Computed values

Q: What does GGA-PBEsol give for perovskite SrTiO3 with 1 La for Sr and 1 Al for Ti in 4 formula units (lowest arrangement found, (001) film clamped to the lattice of SrMoO3, space group P1, pseudocubic axes a ≤ b, single domain at 0 K and fixed strain) (remark: the same calculation in r2SCAN+rVV10 missed its lab check; for one orientation of the dopants; the cell is polar, so this may be a frozen ferroelectric's response; omits the quantum motion that keeps real SrTiO3 non-polar)?
A: The lowest principal static k-value is 50.6, the intermediate principal static dielectric constant is 92.1 and the static dielectric constant εs (largest principal component) is 112.

Task: estimate the GGA-PBEsol result for an anatase TiO2 supercell of 8 formula units with 2 In and 1 W substituting for Ti (energetically most favorable arrangement found, stress-free cell (P1), referred to ideal anatase axes with a ≤ b, mechanically clamped single-domain response at 0 K) (remark: the same calculation in r2SCAN+rVV10 missed its lab check; the cell is polar, so this may be a frozen ferroelectric's response).
Answer: lowest principal static k-value 18.7, intermediate principal static dielectric constant 41.1 and static dielectric constant εs (largest principal component) 68.5

Q: What does r2SCAN+rVV10 with PBEsol's Born charges and ε∞ give for a (110)-stacked superlattice of perovskite-structured SrTiO3 and BaTiO3 (1 and 1 cation planes in turn, stress-free, space group Pm, pseudocubic axes a ≤ b, single domain at 0 K and fixed strain) (remark: this method missed its lab check; the cell is polar, so this may be a frozen ferroelectric's response; omits the quantum motion that keeps real SrTiO3 non-polar)?
A: The lowest principal static k-value is 54.5, the intermediate principal static dielectric constant is 103 and the static dielectric constant εs (largest principal component) is 318.

Q: What does r2SCAN+rVV10 with PBEsol's Born charges and ε∞ give for rutile TiO2 (pseudomorphic (101) film on IrO2, single-domain P21/c phase, ideal rutile frame, at 0 K and constant strain) (remark: this method missed its lab check; functionals disagree over twofold along one direction; undoped rutile TiO2 comes out much too soft)?
A: The lowest principal static k-value is 166, the intermediate principal static dielectric constant is 248 and the static dielectric constant εs (largest principal component) is 334.